{"formula": "bare Ir(111)", "case": "surface Ir atom (bonded to H and 9 Ir, and to C of the adsorbate; level with the adsorbate-free surface's top heavy atom; one of 2 alike) beside reacted SiMe3(NHSiMe3) (split into C4H13NSi2 (on Ir) and 2 × CH3 (on Ir)), coverage 0.98 per nm²", "xc": "r2SCAN+rVV10", "remark": "other products may be lower", "Ir–H bond length [Å]": 1.72, "minimum bond distance r_min(Ir–Ir) [Å]": 2.68, "d_max(Ir–Ir) [Å]": 2.77, "distance from surface Ir to the bonded C atom of the adsorbate [Å]": 2.18}